At the harmonic transition-state theory on optB88-vdW//rev-vdW-DF2 level, the elementary step CH3CH2CH2CH3* + * → CH3CH2CH2CH2* + H* on Ni2Al3(10-11) with Al termination (remark: the same calculation in rev-vdW-DF2 missed its lab check on barriers) shows a log10(k_f/s⁻¹) at 200 °C of 0.4, a log10(k_f/s⁻¹) at 300 °C of 2.4, a log10(k_f/s⁻¹) at 400 °C of 3.8, a log10 of the site-normalized backward rate constant in s⁻¹ at unit coverages, 300 °C of -1.4 and a common logarithm of the reaction probability per molecule striking the surface from the gas at 300 °C of -8.8.